Computed values

hexagonal Co$_{2}$Al$_{5}$ in P6$_{3}$/mmc, temperature: 1600 by PET-MAD, by classical dynamics at 300 K → coefficient of linear thermal expansion (CLTE) at room temperature from MD simulations using a universal machine-learning potential 11.4 ppm/K
Fe3Ir5 in Cmmm, temperature: 1600 by PET-OMat, by classical dynamics at 300 K → coefficient of linear thermal expansion (CLTE) at room temperature from MD simulations using a universal machine-learning potential 15.2 ppm/K
rhombohedral NbV$_{2}$C$_{2}$ in R$\bar{3}$m, temperature: 1600 by PET-MAD, by classical dynamics at 300 K → coefficient of linear thermal expansion (CLTE) at room temperature from MD simulations using a universal machine-learning potential 8.8 ppm/K
tetragonal Hf$_{4}$CN in I4$_{1}$md, temperature: 1600 by PET-MAD, by classical dynamics at 300 K → coefficient of linear thermal expansion (CLTE) at room temperature from MD simulations using a universal machine-learning potential 7.2 ppm/K
orthorhombic V$_{3}$C$_{2}$ in Cmcm, temperature: 1600 by PET-MAD, by classical dynamics at 300 K → coefficient of linear thermal expansion (CLTE) at room temperature from MD simulations using a universal machine-learning potential 8.8 ppm/K